Calculated properties

Nb_Ge-doped rutile-type GeO2 (P42/mnm) at 4.17% Ge-site occupancy (1.5×10^21 cm^-3), periodic array of neutral dopants, at the undoped r2SCAN lattice, no spin-orbit coupling by LAK on r2SCAN geometries (remark: not checked against measurements) → theoretical centroid of the majority-spin Nb d-derived in-gap level, measured from the valence band maximum 2.37 eV, theoretical lower edge of the majority-spin in-gap Nb d band relative to the VBM 2.37 eV, theoretical top of the majority-spin-channel Nb d defect band in the gap, referenced to the VBM 2.38 eV, occupancy of the majority-spin in-gap Nb d level 100 %, Nb contribution to the Nb d level within the band gap, majority-spin channel 81 %